Experimentally, unstrained Zn (P63/mmc) has a band gap of 0 eV (a metal, no gap). Within DFT-PBEsol, hcp Zn ((11$\bar{2}$0) biaxial strain, ε = +1.5%) is found to have a theoretical band gap of 0.0 eV. Li$_2$MgO$_6$Si$_2$ (R$\bar{3}$) was studied in PBE+D4, where its theoretical band gap equals 3.5 eV. F$_{12}$GeK$_2$W (Cmmm) was studied in PBE0@PBE, where its theoretical band gap equals 5.0 eV. Al8Te2Se3S3 (Cm) (-2.25% biaxial strain in the (100) plane, other dimensions held) was studied in PBE0@PBE, where its theoretical band gap equals 2.2 eV. κ-Fe3AlC (Pm-3m) (+0.75% uniaxial strain along [001]) was studied in DFT-PBEsol, where its theoretical band gap equals 0.0 eV. When SSn (Pnma) is measured, the band gap is 1.1 eV. herzenbergite (SSn) was studied in revPBE, where its theoretical band gap equals 0.8 eV. Experimentally, CdTe (F-43m) has a band gap of 1.49 eV (300 K). zinc-blende CdTe (F-43m) was studied in PBE+SOC, where its theoretical band gap equals 0.3 eV. Within HSE06@PBE, NbO$_8$TaY$_2$ (C222) (at p = 3 GPa) is found to have a theoretical band gap of 4.1 eV. In the lab, BNi (Cmcm) shows a band gap of 0 eV (metallic, no gap). BNi (Pnma) was studied in LDA (VWN), where its theoretical band gap equals 0.0 eV. Experiment gives unstrained GeS (Pnma) a band gap of 1.6 eV. Within GW (G0W0 from PBE), alpha-GeS ((100) biaxial strain, ε = +3%) is found to have a theoretical band gap of 1.8 eV. Within HSE06@PBE, In4Te3S (Cmmm) is found to have a theoretical band gap of 0.5 eV. CdO$_2$Zn (P$\bar{4}$m2) was studied in PBE0, where its theoretical band gap equals 2.1 eV. Within DFT-PBEsol, In$_2$N$_3$Sc (Cmc2$_1$) (under uniaxial strain of +0.5% in the [001] direction) is found to have a theoretical band gap of 1.6 eV. When InS (orthorhombic, Pnnm) at ambient pressure is measured, the band gap is 1.9 eV. Within DFT-PBE, InS (Fm$\bar{3}$m) (at p = 1 GPa) is found to have a theoretical band gap of 0.0 eV. Ge$_3$N$_8$Si$_3$ (Pm) ((100) biaxial strain, ε = +3%) was studied in HSE06@PBE, where its theoretical band gap equals 3.9 eV. Ga3AlPAs3 (Amm2) (+1.6% uniaxial strain along [010]) was studied in GW (G0W0 from PBE), where its theoretical band gap equals 1.3 eV.